Computed values

- O interstitial near the amorphous ZrO2/amorphous Al2O3 interface, interface 1, depth 0.9 Å into a-Al2O3, CN(Al) = 2 and CN(Zr) = 1 for charge +2, CN(Al) = 3 for charge -2: HSE (remark: one site in one model; the defect moves or rebonds away from this site; this method missed its lab check) isotropic HFCC (17O) of the atom with the largest spin population, charge state +1 -56.5 MHz
- polar o-Hf0.5Zr0.5O2 with 6.25% of the cations replaced by Mg and 3.12% of the O sites left vacant as compensation, (001) film with εxx = εyy = +2% in the film plane, one Hf15Zr15Mg2O62 SQS supercell, all polar units switched together via the tetragonal phase: r²SCAN+rVV10 (remark: this method missed its lab check; the tetragonal structure is distorted; real films switch at far lower fields) intrinsic coercive field from the maximum slope of the switching path, forward 13.0 MV/cm, intrinsic coercive field from max. dE/dP along the path, backward switching 12.2 MV/cm
- H interstitial in amorphous In-Si-Zn-O (In:Si:Zn = 3:1:2), sample #2 (145 atoms), Fermi level at the CBM, relative to ½H2: HISS (remark: a learned potential made the glass; not checked against measurements) defect formation energy at the lowest-energy site, q = +1 -0.80 eV, formation energy at the most stable site in charge state -1 (hydride only at charge -1) -0.09 eV
- hydrogenated amorphous SiC with 42 atomic percent hydrogen (simulated as Si40C44H60), reaction Si-C + HBr → Si-Br + H-C of one molecule with one Si-C bond, one representative 1.92 Å Si–C bond, attacked Si bonded to 4 C, leaving C bonded to 2 H and 2 Si at 103°, 109° and 120° to the bond, molecule beside it, before reaction: r²SCAN+rVV10 (remark: the glass is a bond-switching model) partial charge of the attacked silicon from Bader analysis 2.63 e, leaving C Bader charge -1.36 e, Bader effective charge of the Br atom originating from the molecule -0.16 e, Bader charge q(H) of the transferred atom 0.11 e
- o-HfO2 (space group Pca21, no. 29), (N_O–Sc_Hf) defect complex, charge-state-specific ground-state geometry: HSE (remark: the supercell may bias an open shell's anisotropy; not checked against measurements) sensitivity of the defect formation energy to biaxial tensile strain in the (001) plane, charge state +3, electron chemical potential at the VBM -147 meV/%, ∂E_form/∂ε for [100] uniaxial loading with free lateral relaxation, tensile strain positive, charge +3, Fermi energy at the VBM -71 meV/%
- sphalerite-type CdTe, (Na_Cd–H_i) defect complex, in the q = 0 charge state: r²SCAN (remark: such values missed their lab check, which had only other elements) initial-state Te 3d BE shift vs. the perfect crystal (avg. of 3 atoms, 2.8 Å from defect center) -0.45 eV, defect-induced change in the 3d binding energy of one tellurium atom 3.3 Å from the center of the defect (initial-state model, relative to the perfect crystal) 0.62 eV, initial-state Cd 3d BE shift vs. the perfect crystal (avg. of 3 atoms, 4.5 Å from defect center) 0.01 eV, initial-state Cd 3d BE shift vs. the perfect crystal (avg. of 2 atoms, 4.7 Å from defect center) -0.10 eV, initial-state Cd 3d BE shift vs. the perfect crystal (avg. of 3 atoms, 4.9 Å from defect center) 0.12 eV, initial-state Te 3d BE shift vs. the perfect crystal (avg. of 3 atoms, 5.1 Å from defect center) 0.00 eV
- In-Zn-O in the amorphous phase (In:Zn at. ratio 5:1), O atom (neighbours In at 2.12 Å (which has 5 O), In at 2.17 Å (5 O), In at 2.22 Å (6 O)), quenched, defect-free, sample ID 6: HSE06 ΔSCF on r²SCAN geometries (remark: not checked against measurements; a learned potential made the glass) O 1s core-level shift (CLS) from the mean O binding energy in the pristine film 0.18 eV
- bare W(110), C atom (in C2H6N; bonded to 3 H and N; one of 2 alike) of the adsorbed product of the step Ti(NMe2)4 → Ti(NMe2)3* + NMe2*, coverage 0.88 per nm²: r²SCAN ΔSCF on r²SCAN+rVV10 geometries (remark: not checked against measurements; the product may have lower forms) core-level C 1s binding-energy shift (relative to C bonded to 3 H and N in gaseous Ti(NMe2)4, a mean over 8 such atoms, after adding the adsorbate-free surface's work function) -0.58 eV, initial-state part of the C 1s shift (relative to C bonded to 3 H and N in gaseous Ti(NMe2)4, a mean over 8 such atoms, after adding the adsorbate-free surface's work function) 1.85 eV, final-state (screening) part of the C 1s shift (relative to C bonded to 3 H and N in gaseous Ti(NMe2)4, a mean over 8 such atoms, after adding the adsorbate-free surface's work function) -2.43 eV
- hydroxylated α-Al2O3(0001) (15.3 bridging OH/nm²), N atom (bonded to 2 C and In; accepting an H bond from O; one of 3 alike) of intact adsorbed In(NMe2)3, surface coverage 0.73 nm⁻²: r²SCAN+rVV10 bond length d(N-C) 1.45 angstrom, bond length d(N-In) 2.11 angstrom, H···A contact length of the accepted hydrogen bond (D = O) 1.69 angstrom, perpendicular height above the outermost heavy atom of the adsorbate-free substrate 2.5 angstrom
- Al2SiO5-on-GaN heterostructure with (0001) substrate orientation, added O atom (bonded to 1 H at 0.96 Å, 1 Ga at 1.89 Å and 1 Al at 1.96 Å; 0.9 Å into the amorphous Al2SiO5 from the interface at the Ga face (0001) of GaN) at a Ga dangling bond (backed by three N) with added OH (charge 0; 0.2 Å into the amorphous Al2SiO5 from the interface at the Ga face (0001) of GaN) in a stack: r²SCAN ΔSCF on HSE06 geometries (remark: atoms' shifts narrowly missed their lab check; one small model of the interface) core-level shift (CLS) of O 1s from its mean binding energy inside the pristine (defect-free) amorphous Al2SiO5 0.05 eV
- alpha-quartz SiO2 (space group P3221), Al on Si's site next to Hf on Si's site, charge 0, spin 1/2, about C1 symmetry, nucleus: Hf with 4 O at 1.90 to 2.01 Å, part of the defect, 2.01 Å from the atom with the most spin: HSE (remark: HSE06, which gave the structure, may spread the hole too far) local spin population from Voronoi analysis -0.003 electrons, Ns↑ − Ns↓ in the atom's PAW sphere -0.001 electrons, Np↑ − Np↓ in the atom's PAW sphere 0.002 electrons, atomic d spin population ρd (PAW sphere) -0.008 electrons
- aqueous hydrolysis of the Si–N bond in the silicon nitride cluster model SiF3–N(SiH3)2, assisted by acetic acid, 3 additional explicit water molecules, 1 M etchant, associative mechanism: PBE0-D3(BJ)/SMD//B3LYP-D4 (remark: this method missed its lab check) G(TS4) − G(separated reactants) for Si-N cleavage at 25 °C 15.4 kJ/mol, ΔG(separated reactants → product complex) at 25 °C -11.9 kJ/mol
- Ge(100)-p(2×2) with tilted dimers and no adsorbates, reaction SiCl3* → SiCl2* + Cl* (further dissociation; following Si2Cl6 → SiCl3* + SiCl3*; the grafted Si is bonded to one Ge of the surface; SiCl3 = trichlorosilyl), 1.28 nm² slab cell: RPBE//r²SCAN+rVV10 (remark: not checked against measurements; the saddle may be that of another motion) energy barrier 1.07 eV, backward reaction barrier 0.80 eV
- Al(CH3)3* → Al(CH3)2* + CH3* over Al3Sc(111) terminated by Al and Sc, acac precoverage 2.5 nm⁻², 2.03 nm² cell, acac: acetylacetonate: RPBE//rev-vdW-DF2 (remark: the layer rearranges into a higher form than its reference, and a lower one may exist; the reactant is unbound in this method, so this means little) intrinsic activation energy of the surface step, from the adsorbed reactant 0.69 eV
- (11-20) surface of α-AlF3, reaction Al(HCOO)* + F* + HCOOH(g) → Al(HCOO)2* + HF(g) at a top Al atom (originally bonded to 5 F), lateral cell area of 1.39 nm²: r²SCAN+rVV10 (remark: not checked against measurements) ΔE of ligand uptake -1.10 eV
- silicon (100) surface in the 2×1 reconstruction with one fluorine atom bonded to each dimer atom, Ru atom (in O2Ru; bonded to 2 O, and to 2 Si of the surface) of reacted RuO4 (split into O2Ru (on Si) and 2 × O (on Si)), surface coverage 0.85 nm⁻²: r²SCAN ΔSCF on r²SCAN+rVV10 geometries (remark: not checked against measurements; other products may be lower; less sure for a transition metal in a compound) Ru 3d5/2 CLS in the initial-state approximation, relative to Ru bonded to 4 O in an isolated RuO4 molecule -3.49 eV
- In-Ga-Zn oxide (amorphous, 1:3:6 metal atomic ratio), Ga atom (bonded to 4 O; 2.70 Å from the defect) at an O vacancy holding one H (charge +1; as H on metal; the missing O was bonded to 1 Ga and 3 Zn; nearest metals Zn at 1.7 Å, Zn at 2.1 Å, Ga at 2.7 Å, Zn at 2.7 Å and Ga at 3.5 Å): r²SCAN (remark: such values missed their lab check; a learned potential made the glass) ⁷¹Ga QCC (C_Q) 31.0 MHz, electric field gradient asymmetry parameter 0.46
- amorphous InGaZnO4, reaction Zn-O + HCl → Zn-Cl + H-O of one molecule with one Zn-O bond, lowest found in a search over such bonds: rev-vdW-DF2 on r²SCAN+rVV10 geometries (remark: the same calculation in r2SCAN+rVV10 missed its lab check on reaction energies; a learned potential made the glass; the search is unsure in glasses with a metal; the attacked bond doesn't fully break) reaction energy relative to the gas-phase molecule and the pristine glass (negative = exothermic) -0.83 eV
- dissociation of Mo(C6H6)2* into Mo(C6H6)* and C6H6* on Mo/N-terminated β-Mo2N(001): RPBE//rev-vdW-DF2 (remark: the path may rise further; a lower path, on which other bonds change too, may exist; only an estimate, as no saddle converged) apparent activation barrier, referenced to the gas-phase reactant 1.55 eV
- gaseous CH2FCF3, name: 1,1,1,2-tetrafluoroethane: binary-encounter-Bethe (BEB) theory on G0W0 levels//ωB97X-D3(BJ) (remark: not checked against measurements) electron energy at the peak of the ionisation cross section 113 eV
- bare RuAl(110), ordered monolayer of the carboxylic acid C12H22O2 (R-COOH → RCOO* + ½ H2, R = undec-10-enyl), 3.19 molecules per nm², 2 per cell: optB88-vdW on rev-vdW-DF2 geometries (remark: this kind of calculation missed its lab check; r2SCAN+rVV10's magnetism here may be an artefact; such changes were mostly too negative; noisy by about 0.05 eV) work function difference (coated minus uncoated) -0.77 eV
- body-centered cubic Nb, Y_Nb: GGA-PBEsol (remark: this method missed its lab check) diagonal component of the isotropic elastic dipole tensor, P11 = P22 = P33 (positive for lattice expansion) 9.6 eV
- reactant complex of the gas-phase oxidative addition Rh(EtCp)(CO) + CH3CH2I → Rh(C2H5)(EtCp)I(CO), spin-zero state: r²SCAN-D4//ωB97X-D3(BJ) (remark: not checked against measurements) enthalpy relative to the separated reactants at 298 K -126.8 kJ/mol
- surface reaction SiF3N(CH3)2* → N(CH3)2* + SiF3* on C54 TiSi2(131) (Si/Ti termination, a < b < c setting): harmonic transition-state theory on optB88-vdW//rev-vdW-DF2 (remark: the same calculation in rev-vdW-DF2 missed its lab check on barriers; DFT didn't follow the whole path) log10 k_fwd (s⁻¹) at 200 °C 9.7, log10 k_fwd (s⁻¹) at 300 °C 10.2, log10 k_fwd (s⁻¹) at 400 °C 10.5, log10 of the reverse rate coefficient in s⁻¹ per surface site at 300 °C, for unit coverages of the reacting species 2.4, log10 of the reactive uptake coefficient per gas-surface collision at T = 300 °C 0.0